Simulation summary

Calculations on the point defect Sb_Ge (next to 4 Si) in ordered Si₀.₅Ge₀.₅ (P4̄m2, #115) (on 1 of 32 sublattice sites) with r²SCAN (remark: doubtful) yield an energy of substitution of 0.99 eV. With r²SCAN, we obtain for the point defect Co_Ru in SrRu₂SiP (I4mm, #107) (on 1 of 10 sublattice sites) (remark: doubtful: it includes the strain energy of another functional's geometry) an energy of substitution of 0.61 eV. Calculations on the point defect Sn_Pb (6-fold site) in Pd₃Pb₂Se₂ (R3̄m, #166) (on 1 of 8 sublattice sites) with TM (remark: doubtful: it includes the strain energy of another functional's geometry) yield an energy of substitution of -0.08 eV. With optB88-vdW, we obtain for the point defect Li_Nb (7-fold site) in Nb₅Se₄ (I4/m, #87) (on 1 of 15 sublattice sites) (remark: doubtful: it includes the strain energy of another functional's geometry) an energy of substitution of -1.07 eV.